Simulation summary

We ran HSE06 on a near-interface F-decorated C_Si defect in the polar-face SiO2/4H-SiC stack (5.8 Å inside 4H-SiC from interface 1, SiO2/4H-SiC on the (0001) Si face) (remark: one site in one model; includes a wider rearrangement of the stack; not checked against measurements) and found that its dissociation energy to interstitial F 7.3 Å inside the 4H-SiC, Fermi level at the top of the 4H-SiC valence band is 2.71 eV.